Q: What does HSE06 with r2SCAN's spin-orbit shift give for MoSTe on WSSe?
A: The computed band gap of WSSe is 1.90 eV and the computed band gap of MoSTe is 1.49 eV.

Q: What does HSE06 with r2SCAN's spin-orbit shift give for a SnS2/PtTeS heterobilayer?
A: The computed band gap of PtTeS is 1.23 eV and the computed band gap of SnS2 is 2.46 eV.

Task: estimate the HSE06 with r2SCAN's spin-orbit shift result for MoSeS on SnS.
Answer: computed band gap of SnS 2.13 eV and computed band gap of MoSeS 1.94 eV

Q: What does HSE06 with r2SCAN's spin-orbit shift give for WSTe on WSeS?
A: The computed band gap of WSeS is 1.90 eV and the computed band gap of WSTe is 1.65 eV.

Q: What does HSE06 with r2SCAN's spin-orbit shift give for a PbO/WSi2N4 heterobilayer?
A: The computed band gap of WSi2N4 is 2.73 eV and the computed band gap of PbO is 3.56 eV.

Task: estimate the HSE06 with r2SCAN's spin-orbit shift result for MgAl2Se4 on WTeS.
Answer: computed band gap of WTeS 1.65 eV and computed band gap of MgAl2Se4 2.10 eV

Q: What does HSE06 with r2SCAN's spin-orbit shift give for PbI2 on HfSe3?
A: The computed band gap of HfSe3 is 1.05 eV and the computed band gap of PbI2 is 2.54 eV.

Task: estimate the HSE06 with r2SCAN's spin-orbit shift result for a PbO/TiNBr heterobilayer (remark: unreliable, as it has next to no gap).
Answer: computed band gap of TiNBr 1.60 eV and computed band gap of PbO 3.56 eV